* LaZnSi (space group P-6m2): DFT (r2SCAN) average volume per atom 22.6 Å3/atom